Simulation summary

[DFT (r2SCAN)] Mo (Im-3m), Mn-H pair (Mn on Mo's site and interstitial H), 108-site supercell, 3.62 Å apart, sharing 1 host neighbour, H beside 4 Mo (remark: not checked against measurements; the functionals find different magnetic states; this functional magnetizes the host in some of these cells, perhaps spuriously): binding energy (positive if they attract) = 0.041 eV